Crystal; Space group; System; Method; Remark; Result; experiment
Ag3Ga4; I4/mmm; -; PET-OMAD-S (machine-learned potential); -; compression modulus 74 GPa; -
Sr3ZrHfTiO9; Amm2, No. 38; biaxial ε∥ = -1.5%, (100) plane; PET-OMAD-S (machine-learned potential); -; "E_strained − E_unstrained 6.732 meV/atom; direction-averaged in-plane stress σip (positive for tension) -5.610 GPa"; -
zincblende AlP; -; biaxial ε∥ = -0.5%, (110) plane; GW (G0W0 from PBE); -; calculated minimum direct energy gap 4.142 eV; unstrained AlP (F-43m): smallest direct gap 3.6 eV (298 K, at zone centre)
SnGe7Si2; R3m; +2% biaxial strain in the (0001) plane; revTPSS; doubtful; DOS within ~0.2 eV of EF 0.038 states/eV per atom; -
Y2HfTiO7; Cm; -; MACE-MPA-0 (machine-learned potential); -; cell volume per atom 16 A^3/atom; -
InVP2Br2; P-6m2; -; PBE+D3(BJ); -; DOS within ~0.2 eV of EF 0.583 states/eV per atom; -
Sr2PtSeO6; C2/m, No. 12; at the lattice parameters of Sr2PtTeO6; DFT-PBEsol; -; "frequency of the lowest Γ-point optical mode (negative values denote imaginary frequencies) 76.13 cm-1; average electronic part of the relative permittivity 4.011; n∞ (orientational average) 2.003"; -
Ta3NbO10; Amm2, No. 38; -; DFT-PBEsol; -; effective mass of electrons 0.86 mₑ; -
Rh2Sb; Fm-3m, No. 225; -; MACE-MPA-0 (machine-learned potential); -; compression modulus 147 GPa; -
wurtzite GaAs; -; biaxial ε∥ = -2.4%, (0001) plane; DFT-r2SCAN; -; "E_strained − E_unstrained 15.30 meV/atom; direction-averaged in-plane stress σip (positive for tension) -4.683 GPa"; -
WMoC2; Pmm2, No. 25; +1.6% [010] uniaxial strain; DFT-r2SCAN; -; "DOS within ~0.2 eV of EF 0.170 states/eV per atom; average Fermi velocity 4.948 10⁵ m/s; E_strained − E_unstrained 4.693 meV/atom; uniaxial stress (tension positive) 8.950 GPa"; -
PbZrTe3; R3m; -; DFT (LDA); -; DOS within ~0.2 eV of EF 0.290 states/eV per atom; -